DFT (r2SCAN) predicts that a substitutional lanthanum impurity at the hafnium site complexed with a substitutional silicon impurity at the hafnium site in monoclinic hafnium oxide (charge -1) (remark: such values missed their lab check, which had only other elements) has an initial-state Hf 4f core-level shift ΔEB with respect to the perfect crystal for the atom at 3.8 Å from the defect centre of -0.58 eV, an initial-state Hf 4f core-level shift ΔEB with respect to the perfect crystal for the atom at 4.5 Å from the defect centre of -0.23 eV and an initial-state Hf 4f core-level shift ΔEB with respect to the perfect crystal for the atom at 4.8 Å from the defect centre of -0.58 eV.
r²SCAN+rVV10 predicts that a C atom (bonded to H and 3 C; one of 3 alike) of intact adsorbed Al(iBu)3 on hydroxylated α-Al2O3(0001) surface with 15.3 bridging OH groups per nm² (coverage 0.73 per nm²) has an internuclear distance of the carbon-hydrogen bond of 1.10 Å, a min. C-C bond distance of 1.53 Å, a largest bond length d(C–C) of 1.54 Å and a height h above the top non-H atom of the adsorbate-free slab of 2.9 Å.
PBEsol on r²SCAN geometries gives Si on Ir's site in amorphous Ir45Ta55 (mean over sites) (remark: not checked against measurements; a learned potential made the glass; only 1 site gave a value; sites were chosen for an easy hop of the host's atom) an attractive interaction energy with a neighbouring Ir vacancy (negative if repulsive) of 0.10 eV and a ΔE‡ for the hop into a neighboring Ir vacancy of 1.20 eV.
CCSD(T)//ωB97X-D3(BJ) gives the reaction TiCl3(O2CH)(g) + e⁻ → TiCl3(g) + O2CH⁻(g) (remark: not checked against measurements; some of this molecule's thresholds have a large triples correction) a 0 K thermochemical threshold energy of 0.75 eV.